Compound	Case	Theory	Remark	Ga 1s XPS binding energy shift (initial-state approximation) referenced to the mean of all Ga sites in the defect-free film [eV]	Initial-state contribution to the Ga 1s binding energy shift, referenced to the same atom with no defect present [eV]
a-InGaZnO₄ (low density, 5.24 g/cc)	Ga atom (bonded to 4 O; 3.24 Å from the defect) at interstitial H (charge +1; as a hydroxyl; nearest metals Zn at 2.4 Å, In at 2.6 Å, In at 2.9 Å, In at 3.1 Å and Ga at 3.2 Å)	DFT (r2SCAN)	not checked against measurements; a learned potential made the glass; without the cell's charged background, about 0.2 eV higher per unit of positive charge; with the core hole its sign may differ	0.04	0.08